DFT results

WC gives TaWN2 (Pmn21) a near-Fermi-level density of states (DOS, window half-width ≈ 0.2 eV) of 0.502 states/eV per atom.

DFT (PBEsol) gives the (010) surface plane of Si$_4$TiV (Amm2) (thickness t = 6.9 Å) a near-Fermi-level density of states (DOS, window half-width ≈ 0.2 eV) of 0.533 states/eV per atom.

DFT (PBEsol) gives the (100) surface plane of GeSiW (C2/m) (thickness t = 12.0 Å) a near-Fermi-level density of states (DOS, window half-width ≈ 0.2 eV) of 0.628 states/eV per atom.

DFT (PBE) gives Ge$_2$Si$_4$W$_3$ (C2/m) (remark: doubtful) a near-Fermi-level density of states (DOS, window half-width ≈ 0.2 eV) of 0.142 states/eV per atom.

DFT (LDA) predicts that AsCaFe$_2$P (I4mm) has a near-Fermi-level density of states (DOS, window half-width ≈ 0.2 eV) of 0.468 states/eV per atom.

DFT (PBEsol) gives the (11-20) surface of layered LiTiO2 (R-3m) (7.2 Å film) a near-Fermi-level density of states (DOS, window half-width ≈ 0.2 eV) of 0.259 states/eV per atom.

DFT (r2SCAN) predicts that the (110) surface of AuIn (P4/mmm) (13.4 Å film) has a near-Fermi-level density of states (DOS, window half-width ≈ 0.2 eV) of 0.312 states/eV per atom.

DFT (PBE) gives the (101) surface plane of NiRuSi$_4$ (P4/mmm) (thickness t = 12.7 Å) a near-Fermi-level density of states (DOS, window half-width ≈ 0.2 eV) of 0.322 states/eV per atom.

optB86b-vdW predicts that the (100) surface plane of GeNiTiV (Pmn2$_1$) (thickness t = 4.2 Å) has a near-Fermi-level density of states (DOS, window half-width ≈ 0.2 eV) of 1.197 states/eV per atom.

DFT (PBEsol) gives the (010) surface plane of GeSiTi (C2/c) (thickness t = 8.3 Å) a near-Fermi-level density of states (DOS, window half-width ≈ 0.2 eV) of 0.538 states/eV per atom.

DFT (r2SCAN) gives the (110) surface of B2 HfRu (Pm-3m) (9.1 Å film) a near-Fermi-level density of states (DOS, window half-width ≈ 0.2 eV) of 0.557 states/eV per atom.

RPBE predicts that the (111) surface plane of AgAl$_3$ (Pm-3m) (thickness t = 9.4 Å) (remark: doubtful) has a near-Fermi-level density of states (DOS, window half-width ≈ 0.2 eV) of 0.352 states/eV per atom.

DFT (r2SCAN) gives a (0001) film of Mn3Ir (about 8 Å thick, with Al for the outermost Mn) a near-Fermi-level density of states (DOS, window half-width ≈ 0.2 eV) of 0.849 states/eV per atom.

DFT (LDA) gives the (110) surface plane of AuCoCuIn (F-43m) (thickness t = 4.3 Å) a near-Fermi-level density of states (DOS, window half-width ≈ 0.2 eV) of 1.133 states/eV per atom.

DFT (PBE) predicts that the (0001) surface plane of Mo$_3$W (R-3m) (thickness t = 3.6 Å) has a near-Fermi-level density of states (DOS, window half-width ≈ 0.2 eV) of 1.455 states/eV per atom.

DFT (PBEsol) gives the (101) surface of tetragonal BaFe2As2 (I4/mmm) (11.2 Å film) (remark: doubtful) a near-Fermi-level density of states (DOS, window half-width ≈ 0.2 eV) of 1.163 states/eV per atom.